Relaxed structures from a DFT study of Al on Ge's site at the 90° Shockley partial in Ge (Fd-3m)

They can include metastable forms and reference structures, such as a clean host or a free molecule. Learned potentials proposed many of the starting structures, and made any amorphous part.

The defect in the dipole's cell (AlGe575, charge +1), relaxed in r2SCAN:
576
Lattice="19.6666 -19.7399 -0.006 21.9507 19.7399 -0.0039 0 0 16.0607" pbc="T T T"
Ge 24.1 -13.556 0.042
Ge 19.49 -12.737 0.04
Ge 26.37 -12.688 0.03
Ge 12.451 -10.282 0.037
Ge 19.458 -10.271 -0.006
Ge 14.789 -9.449 0
Ge 32.072 6.048 0.049
Ge 27.415 9.466 -0.004
Ge 22.75 10.284 -0.005
Ge 29.755 10.295 0.034
Ge 15.836 12.7 0.032
Ge 22.715 12.75 0.042
Ge 18.104 13.569 0.043
Ge 21.932 -16.853 0.105
Ge 17.282 -16.021 0.096
Ge 17.177 -13.556 0.051
Ge 7.801 -6.942 0.058
Ge 10.132 -6.039 0.052
Ge 10.121 -3.517 0.075
Ge 33.174 -3.027 0.099
Ge 5.279 -2.867 0.119
Ge 36.924 2.879 0.11
Ge 9.039 3.029 0.119
Ge 32.078 3.524 0.069
Ge 4.539 3.728 0.106
Ge 34.403 6.954 0.052
Ge 25.027 13.57 0.051
Ge 17.999 16.027 0.102
Ge 24.921 16.034 0.099
Ge 20.272 16.866 0.107
Ge 39.619 -0.409 0.2
Ge 2.584 0.423 0.208
Ge 4.938 -0.406 0.274
Ge 37.263 0.417 0.269
Ge 32.729 -0.652 0.524
Ge 9.486 0.652 0.553
Ge 30.403 -0.608 1.488
Ge 11.862 0.666 1.493
Ge 29.907 -2.993 1.841
Ge 16.447 -0.414 1.762
Ge 23.397 -0.398 1.812
Ge 18.806 0.412 1.822
Ge 25.755 0.409 1.776
Ge 29.774 -10.223 1.935
Ge 32.085 -7.088 1.93
Ge 25.231 -6.979 1.939
Ge 20.659 -6.161 1.939
Ge 27.531 -6.168 1.913
Ge 20.776 -3.696 1.896
Ge 27.598 -3.726 1.879
Ge 13.73 -3.629 1.9
Ge 16.131 -2.864 1.891
Ge 23.106 -2.854 1.885
Ge 19.104 2.866 1.886
Ge 26.093 2.865 1.892
Ge 12.308 3.047 1.864
Ge 28.499 3.646 1.918
Ge 21.436 3.706 1.896
Ge 14.621 3.753 1.875
Ge 14.681 6.193 1.92
Ge 21.55 6.172 1.942
Ge 16.982 6.996 1.94
Ge 10.12 7.102 1.938
Ge 12.433 10.237 1.941
Ge 22.951 -12.73 2.042
Ge 15.966 -10.27 2.012
Ge 22.914 -10.27 1.994
Ge 18.294 -9.454 1.996
Ge 11.288 -9.418 2.045
Ge 25.206 -9.428 1.98
Ge 18.331 -6.986 1.952
Ge 11.303 -6.91 2.047
Ge 34.359 -6.246 2.038
Ge 13.661 -6.113 1.96
Ge 28.544 6.129 1.951
Ge 7.848 6.258 2.05
Ge 30.904 6.927 2.043
Ge 23.88 6.996 1.951
Ge 17.003 9.444 1.984
Ge 30.92 9.434 2.041
Ge 23.913 9.465 1.998
Ge 19.294 10.285 1.996
Ge 26.241 10.284 2.01
Ge 19.254 12.746 2.046
Ge 18.472 -16.846 2.112
Ge 20.767 -16.019 2.104
Ge 13.663 -13.586 2.07
Ge 20.656 -13.559 2.054
Ge 15.987 -12.746 2.052
Ge 6.59 -6.143 2.072
Ge 34.295 -3.815 2.101
Ge 6.509 -3.667 2.113
Ge 36.517 -2.882 2.113
Ge 8.829 -2.767 2.122
Ge 33.366 2.773 2.12
Ge 5.686 2.897 2.124
Ge 35.687 3.675 2.102
Ge 7.91 3.826 2.115
Ge 26.216 12.759 2.053
Ge 21.549 13.572 2.055
Ge 21.436 16.033 2.107
Ge 23.731 16.859 2.115
Ge 1.467 -0.414 2.209
Ge 40.737 0.428 2.2
Ge 36.146 -0.428 2.301
Ge 6.05 0.444 2.305
Ge 8.43 -0.324 2.49
Ge 33.759 0.322 2.485
Al 29.308 0.339 3.547
Ge 12.927 -0.313 3.574
Ge 26.915 -0.415 3.742
Ge 15.325 0.423 3.745
Ge 19.931 -0.415 3.836
Ge 22.283 0.425 3.834
Ge 28.628 -9.439 3.944
Ge 28.629 -7.019 3.925
Ge 30.943 -6.31 3.922
Ge 24.108 -6.146 3.94
Ge 30.937 -3.908 3.878
Ge 17.284 -3.695 3.905
Ge 24.221 -3.688 3.896
Ge 19.642 -2.872 3.9
Ge 12.559 -2.762 3.899
Ge 26.524 -2.843 3.871
Ge 29.677 2.773 3.914
Ge 15.672 2.87 3.875
Ge 22.575 2.883 3.9
Ge 17.99 3.694 3.896
Ge 24.935 3.703 3.899
Ge 11.258 3.932 3.896
Ge 18.097 6.156 3.944
Ge 11.261 6.334 3.934
Ge 13.578 7.034 3.931
Ge 26.37 -12.688 4.045
Ge 19.456 -10.273 4.009
Ge 26.336 -10.251 3.993
Ge 14.794 -9.442 4.015
Ge 21.767 -9.447 3.996
Ge 14.825 -6.959 3.972
Ge 21.8 -6.984 3.952
Ge 17.176 -6.162 3.954
Ge 25.037 6.173 3.954
Ge 20.407 6.993 3.953
Ge 27.389 6.976 3.968
Ge 13.579 9.454 3.951
Ge 20.439 9.458 3.999
Ge 27.417 9.46 4.013
Ge 15.871 10.265 3.996
Ge 22.75 10.283 4.01
Ge 29.755 10.294 4.049
Ge 15.835 12.701 4.047
Ge 21.932 -16.853 4.12
Ge 17.281 -16.021 4.11
Ge 17.177 -13.557 4.066
Ge 24.1 -13.556 4.057
Ge 19.489 -12.738 4.055
Ge 12.458 -10.272 4.052
Ge 7.801 -6.943 4.074
Ge 10.132 -6.04 4.068
Ge 10.121 -3.518 4.09
Ge 33.161 -3.014 4.117
Ge 5.279 -2.867 4.134
Ge 36.923 2.879 4.123
Ge 9.039 3.029 4.135
Ge 32.079 3.563 4.079
Ge 4.538 3.728 4.12
Ge 32.087 6.069 4.062
Ge 34.411 6.969 4.067
Ge 22.715 12.75 4.057
Ge 18.104 13.571 4.059
Ge 25.027 13.57 4.066
Ge 17.997 16.028 4.116
Ge 24.921 16.034 4.114
Ge 20.271 16.866 4.122
Ge 39.621 -0.409 4.215
Ge 2.584 0.423 4.223
Ge 4.938 -0.406 4.289
Ge 37.267 0.418 4.281
Ge 32.686 -0.645 4.565
Ge 9.486 0.652 4.568
Ge 30.293 -0.677 5.499
Ge 11.862 0.666 5.508
Ge 16.447 -0.414 5.777
Ge 23.402 -0.397 5.842
Ge 18.806 0.412 5.837
Ge 25.76 0.412 5.751
Ge 29.774 -10.222 5.949
Ge 32.083 -7.085 5.943
Ge 27.525 -6.176 5.927
Ge 20.777 -3.695 5.913
Ge 27.59 -3.736 5.88
Ge 13.73 -3.629 5.915
Ge 29.91 -3.045 5.886
Ge 16.131 -2.864 5.906
Ge 23.107 -2.854 5.898
Ge 19.104 2.866 5.901
Ge 26.092 2.867 5.899
Ge 12.308 3.047 5.878
Ge 21.437 3.706 5.909
Ge 28.492 3.659 5.894
Ge 14.621 3.753 5.89
Ge 14.681 6.193 5.935
Ge 15.967 -10.269 6.027
Ge 22.912 -10.272 6.009
Ge 18.295 -9.453 6.012
Ge 25.204 -9.432 5.996
Ge 18.332 -6.985 5.968
Ge 25.227 -6.984 5.952
Ge 20.66 -6.16 5.955
Ge 13.661 -6.113 5.975
Ge 28.543 6.135 5.981
Ge 21.55 6.172 5.957
Ge 16.982 6.996 5.955
Ge 23.88 6.996 5.964
Ge 10.12 7.102 5.953
Ge 17.003 9.444 5.999
Ge 23.913 9.465 6.013
Ge 12.432 10.24 5.955
Ge 19.294 10.285 6.011
Ge 26.241 10.284 6.025
Ge 18.472 -16.846 6.127
Ge 20.767 -16.02 6.119
Ge 13.665 -13.582 6.083
Ge 20.655 -13.559 6.069
Ge 15.99 -12.744 6.068
Ge 22.951 -12.732 6.058
Ge 11.288 -9.418 6.061
Ge 11.303 -6.91 6.063
Ge 34.357 -6.243 6.053
Ge 6.591 -6.143 6.087
Ge 34.289 -3.809 6.113
Ge 6.51 -3.667 6.128
Ge 36.513 -2.88 6.127
Ge 8.829 -2.767 6.137
Ge 33.371 2.787 6.12
Ge 5.686 2.898 6.139
Ge 35.692 3.681 6.117
Ge 7.91 3.826 6.13
Ge 7.848 6.258 6.065
Ge 30.904 6.928 6.056
Ge 30.92 9.435 6.059
Ge 19.254 12.746 6.06
Ge 26.216 12.758 6.068
Ge 21.549 13.572 6.07
Ge 21.437 16.033 6.121
Ge 23.731 16.859 6.13
Ge 1.468 -0.414 6.225
Ge 40.738 0.428 6.216
Ge 36.151 -0.425 6.313
Ge 6.05 0.444 6.32
Ge 8.43 -0.324 6.505
Ge 33.768 0.339 6.48
Ge 12.928 -0.312 7.59
Ge 29.291 0.31 7.581
Ge 26.883 -0.405 7.745
Ge 15.326 0.424 7.76
Ge 22.274 0.427 7.849
Ge 28.627 -7.023 7.939
Ge 30.947 -6.331 7.947
Ge 30.947 -3.934 7.913
Ge 17.281 -3.697 7.921
Ge 24.223 -3.68 7.91
Ge 19.639 -2.874 7.916
Ge 26.541 -2.855 7.881
Ge 12.559 -2.762 7.915
Ge 19.924 -0.416 7.853
Ge 29.643 2.768 7.898
Ge 15.672 2.87 7.89
Ge 22.573 2.884 7.914
Ge 17.99 3.693 7.911
Ge 24.935 3.704 7.907
Ge 11.258 3.932 7.911
Ge 11.262 6.333 7.949
Ge 13.578 7.035 7.946
Ge 19.458 -10.271 8.025
Ge 26.336 -10.253 8.008
Ge 14.79 -9.448 8.03
Ge 21.769 -9.445 8.011
Ge 28.627 -9.442 7.96
Ge 14.822 -6.963 7.987
Ge 21.803 -6.981 7.968
Ge 17.174 -6.165 7.97
Ge 24.113 -6.143 7.954
Ge 18.097 6.155 7.958
Ge 25.036 6.175 7.968
Ge 20.407 6.993 7.967
Ge 27.384 6.986 7.986
Ge 13.579 9.455 7.965
Ge 20.439 9.458 8.014
Ge 27.415 9.468 8.032
Ge 15.871 10.265 8.01
Ge 22.75 10.284 8.024
Ge 21.932 -16.853 8.135
Ge 17.283 -16.02 8.126
Ge 17.178 -13.556 8.081
Ge 24.1 -13.556 8.072
Ge 19.491 -12.736 8.07
Ge 26.369 -12.689 8.061
Ge 12.452 -10.281 8.067
Ge 7.801 -6.941 8.09
Ge 10.132 -6.039 8.083
Ge 10.121 -3.517 8.106
Ge 33.161 -3.015 8.133
Ge 5.279 -2.867 8.149
Ge 36.925 2.88 8.138
Ge 9.039 3.03 8.149
Ge 32.081 3.528 8.093
Ge 4.538 3.728 8.136
Ge 32.073 6.051 8.076
Ge 34.404 6.955 8.081
Ge 29.755 10.296 8.065
Ge 15.835 12.701 8.061
Ge 22.716 12.75 8.072
Ge 18.104 13.57 8.073
Ge 25.028 13.57 8.081
Ge 17.997 16.028 8.129
Ge 24.921 16.034 8.129
Ge 20.271 16.866 8.137
Ge 39.622 -0.409 8.231
Ge 2.585 0.423 8.238
Ge 4.939 -0.406 8.304
Ge 37.268 0.419 8.296
Ge 32.714 -0.634 8.563
Ge 9.485 0.652 8.582
Ge 30.339 -0.649 9.522
Ge 11.861 0.666 9.523
Ge 16.445 -0.414 9.793
Ge 23.401 -0.399 9.85
Ge 25.761 0.423 9.78
Ge 27.528 -6.179 9.943
Ge 20.776 -3.695 9.928
Ge 27.587 -3.738 9.901
Ge 13.729 -3.63 9.931
Ge 29.902 -3.034 9.889
Ge 16.13 -2.865 9.922
Ge 23.108 -2.855 9.913
Ge 18.803 0.412 9.854
Ge 19.103 2.866 9.917
Ge 26.079 2.875 9.916
Ge 12.308 3.047 9.894
Ge 28.482 3.64 9.917
Ge 21.436 3.707 9.924
Ge 14.621 3.753 9.905
Ge 14.681 6.193 9.949
Ge 15.966 -10.27 10.042
Ge 22.913 -10.271 10.024
Ge 29.774 -10.224 9.965
Ge 18.295 -9.454 10.027
Ge 25.205 -9.431 10.011
Ge 32.088 -7.096 9.964
Ge 18.331 -6.986 9.983
Ge 25.227 -6.982 9.968
Ge 20.66 -6.161 9.97
Ge 13.66 -6.115 9.99
Ge 28.544 6.126 9.986
Ge 21.549 6.173 9.973
Ge 16.982 6.995 9.969
Ge 23.878 6.997 9.979
Ge 10.12 7.101 9.968
Ge 17.003 9.443 10.013
Ge 23.913 9.466 10.028
Ge 12.435 10.231 9.974
Ge 19.294 10.285 10.025
Ge 26.24 10.288 10.043
Ge 18.473 -16.845 10.142
Ge 20.768 -16.019 10.134
Ge 13.663 -13.585 10.098
Ge 20.656 -13.559 10.084
Ge 15.989 -12.745 10.082
Ge 22.951 -12.731 10.073
Ge 11.287 -9.421 10.076
Ge 11.302 -6.912 10.078
Ge 34.359 -6.244 10.067
Ge 6.59 -6.142 10.102
Ge 34.293 -3.81 10.128
Ge 6.509 -3.667 10.143
Ge 36.518 -2.884 10.142
Ge 33.374 2.777 10.141
Ge 35.694 3.679 10.132
Ge 7.91 3.825 10.146
Ge 7.848 6.257 10.08
Ge 30.903 6.923 10.071
Ge 30.919 9.433 10.073
Ge 19.255 12.745 10.074
Ge 26.215 12.761 10.085
Ge 21.55 13.572 10.085
Ge 21.438 16.033 10.136
Ge 23.732 16.86 10.144
Ge 8.828 -2.766 10.153
Ge 1.469 -0.414 10.24
Ge 40.74 0.428 10.231
Ge 5.686 2.897 10.154
Ge 36.155 -0.429 10.327
Ge 6.05 0.444 10.335
Ge 8.43 -0.324 10.521
Ge 33.773 0.332 10.504
Ge 12.925 -0.313 11.604
Ge 29.278 0.324 11.595
Ge 26.879 -0.408 11.768
Ge 15.322 0.424 11.775
Ge 30.947 -3.92 11.922
Ge 17.281 -3.697 11.936
Ge 24.221 -3.68 11.927
Ge 19.64 -2.873 11.931
Ge 26.54 -2.857 11.902
Ge 12.558 -2.762 11.93
Ge 19.928 -0.416 11.867
Ge 22.281 0.427 11.865
Ge 29.644 2.775 11.923
Ge 15.672 2.87 11.905
Ge 22.57 2.885 11.93
Ge 17.99 3.694 11.927
Ge 24.93 3.707 11.93
Ge 11.258 3.931 11.927
Ge 19.458 -10.271 12.04
Ge 26.337 -10.252 12.024
Ge 14.79 -9.449 12.045
Ge 21.769 -9.445 12.026
Ge 28.628 -9.441 11.975
Ge 14.822 -6.964 12.003
Ge 21.803 -6.98 11.983
Ge 28.629 -7.021 11.956
Ge 30.946 -6.322 11.956
Ge 17.174 -6.165 11.985
Ge 24.113 -6.143 11.971
Ge 18.096 6.156 11.974
Ge 25.034 6.176 11.984
Ge 11.262 6.333 11.964
Ge 13.579 7.031 11.962
Ge 20.406 6.994 11.983
Ge 27.386 6.976 11.998
Ge 13.581 9.449 11.983
Ge 20.438 9.459 12.03
Ge 27.415 9.461 12.044
Ge 15.872 10.263 12.024
Ge 22.75 10.283 12.04
Ge 17.283 -16.02 12.141
Ge 17.177 -13.556 12.096
Ge 24.101 -13.556 12.087
Ge 19.491 -12.737 12.085
Ge 26.37 -12.688 12.076
Ge 12.451 -10.282 12.082
Ge 7.8 -6.943 12.104
Ge 10.131 -6.04 12.098
Ge 10.12 -3.518 12.121
Ge 32.085 3.527 12.112
Ge 32.072 6.05 12.092
Ge 34.404 6.954 12.097
Ge 29.754 10.293 12.08
Ge 15.837 12.698 12.074
Ge 22.715 12.75 12.087
Ge 18.106 13.569 12.088
Ge 25.026 13.572 12.097
Ge 18 16.026 12.145
Ge 24.92 16.035 12.144
Ge 21.932 -16.853 12.151
Ge 33.167 -3.018 12.15
Ge 5.279 -2.867 12.165
Ge 39.623 -0.41 12.244
Ge 36.925 2.879 12.154
Ge 9.039 3.029 12.165
Ge 4.539 3.728 12.151
Ge 20.273 16.866 12.151
Ge 4.939 -0.406 12.32
Ge 2.585 0.423 12.254
Ge 37.269 0.418 12.311
Ge 32.719 -0.639 12.582
Ge 9.485 0.652 12.599
Ge 30.339 -0.651 13.521
Ge 11.861 0.666 13.539
Ge 16.443 -0.414 13.806
Ge 25.767 0.423 13.809
Ge 20.776 -3.695 13.943
Ge 27.59 -3.736 13.921
Ge 13.728 -3.63 13.945
Ge 29.905 -3.034 13.906
Ge 16.129 -2.864 13.936
Ge 23.108 -2.854 13.931
Ge 23.404 -0.398 13.868
Ge 18.801 0.412 13.866
Ge 19.103 2.867 13.932
Ge 26.08 2.875 13.934
Ge 12.308 3.047 13.909
Ge 28.481 3.641 13.944
Ge 21.436 3.707 13.941
Ge 14.621 3.752 13.921
Ge 22.913 -10.271 14.04
Ge 29.774 -10.223 13.981
Ge 18.295 -9.454 14.042
Ge 25.205 -9.43 14.026
Ge 32.087 -7.091 13.975
Ge 18.331 -6.986 13.998
Ge 25.228 -6.982 13.984
Ge 20.661 -6.161 13.986
Ge 27.529 -6.178 13.959
Ge 13.66 -6.115 14.005
Ge 28.544 6.127 14.003
Ge 14.681 6.192 13.966
Ge 21.549 6.173 13.988
Ge 16.982 6.996 13.985
Ge 23.878 6.996 13.997
Ge 10.121 7.102 13.984
Ge 17.003 9.444 14.029
Ge 23.913 9.466 14.044
Ge 12.434 10.234 13.986
Ge 19.294 10.285 14.041
Ge 20.767 -16.019 14.149
Ge 13.663 -13.586 14.115
Ge 20.656 -13.559 14.099
Ge 15.988 -12.745 14.098
Ge 22.951 -12.731 14.088
Ge 15.966 -10.27 14.058
Ge 11.286 -9.421 14.091
Ge 11.302 -6.912 14.093
Ge 34.361 -6.25 14.08
Ge 6.59 -6.142 14.117
Ge 34.299 -3.819 14.143
Ge 35.694 3.678 14.148
Ge 7.848 6.258 14.095
Ge 30.903 6.922 14.089
Ge 30.919 9.432 14.088
Ge 26.24 10.286 14.055
Ge 19.255 12.745 14.091
Ge 26.215 12.76 14.097
Ge 21.549 13.572 14.101
Ge 18.472 -16.846 14.158
Ge 6.509 -3.667 14.158
Ge 36.52 -2.886 14.157
Ge 8.828 -2.766 14.168
Ge 40.737 0.428 14.246
Ge 33.375 2.776 14.162
Ge 5.686 2.897 14.17
Ge 7.91 3.826 14.161
Ge 21.437 16.033 14.152
Ge 23.731 16.86 14.16
Ge 1.468 -0.414 14.255
Ge 36.157 -0.431 14.341
Ge 6.05 0.444 14.351
Ge 8.43 -0.324 14.536
Ge 33.779 0.332 14.52
Ge 12.927 -0.313 15.62
Ge 29.301 0.306 15.611
Ge 26.889 -0.406 15.795
Ge 15.325 0.423 15.791
Ge 30.95 -3.922 15.94
Ge 24.223 -3.679 15.943
Ge 19.639 -2.874 15.945
Ge 26.541 -2.854 15.921
Ge 12.559 -2.762 15.945
Ge 19.922 -0.416 15.878
Ge 22.271 0.427 15.876
Ge 29.64 2.765 15.945
Ge 15.672 2.87 15.921
Ge 22.573 2.884 15.946
Ge 17.99 3.694 15.942
Ge 11.259 3.931 15.942
Ge 26.337 -10.251 16.039
Ge 21.769 -9.445 16.041
Ge 28.628 -9.439 15.99
Ge 14.822 -6.964 16.017
Ge 21.804 -6.98 15.998
Ge 28.63 -7.02 15.973
Ge 30.947 -6.322 15.969
Ge 17.174 -6.165 16
Ge 24.114 -6.142 15.986
Ge 17.281 -3.697 15.95
Ge 24.936 3.703 15.953
Ge 18.096 6.156 15.989
Ge 25.036 6.174 16
Ge 11.262 6.333 15.98
Ge 13.579 7.034 15.977
Ge 20.406 6.993 15.999
Ge 27.385 6.982 16.013
Ge 13.579 9.454 15.997
Ge 20.439 9.458 16.045
Ge 15.871 10.264 16.04
